- CsNi3F12 in P-3, no. 147: r2SCAN+U atomic volume 14.1 Å³ per atom
- Dy5Ge3As in P63/mcm: DFT (PBE) (remark: 4f moments left out) net magnetic moment μ 0.00 μB per atom
- SiH4F2·H2O in P2_1, no. 4: r2SCAN+D4 net magnetic moment μ 0.00 μB per atom
- tavorite-type Fe(SO4)F in C2/c, no. 15: DFT (PBE) computed minimum direct energy gap 1.21 eV
- Rb3BO3 in P6_3/m, no. 176: DFT (PBE) density ρ 3.00 g/cc, cohesive energy per atom 4.40 eV atom⁻¹
- Na3FeO2 in Imm2, no. 44: r2SCAN meta-GGA enthalpy of formation -1.19 eV atom⁻¹
- MgMn2Cr2O8 in C2/m, no. 12: r2SCAN meta-GGA computed electronic band gap 1.01 eV
- Lu2Ni8Be9 in R-3m, no. 166: r2SCAN meta-GGA density ρ 7.45 g/cc, cohesive energy per atom 4.56 eV atom⁻¹, density of states at the Fermi level 0.49 per eV per atom
- ScNiAl4 in Cmcm, no. 63: DFT (PBE) density ρ 3.58 g/cc, energy above the convex hull of competing phases 29 meV/atom, cohesive energy per atom 4.27 eV atom⁻¹, density of states at the Fermi level 0.35 per eV per atom
- LaCrTeO6 in P-31c, no. 163: r2SCAN meta-GGA largest atom-resolved magnetic moment 2.40 μB, spontaneous magnetization 0.00 T, energy gain of the FM state over the most stable alternative spin configuration -7 meV per magnetic atom
- Rb2PH2 in Imm2, no. 44: r2SCAN meta-GGA net magnetic moment μ 0.00 μB per atom
- Si6P3H11 in P1: HSE06 hybrid DFT computed electronic band gap 4.29 eV
- YRe2 in R-3m, no. 166: r2SCAN meta-GGA atomic volume 18.6 Å³ per atom
- MgVO3 in Cm, no. 8: r2SCAN meta-GGA enthalpy of formation -2.70 eV atom⁻¹
- CsNa2FeF6 in C2/m: r2SCAN+U largest atom-resolved magnetic moment 4.00 μB, spontaneous magnetization 0.00 T, energy gain of the FM state over the most stable alternative spin configuration -18 meV per magnetic atom
- YPd2Si in Pnma: r2SCAN meta-GGA density ρ 7.81 g/cc, cohesive energy per atom 5.25 eV atom⁻¹, density of states at the Fermi level 0.355 per eV per atom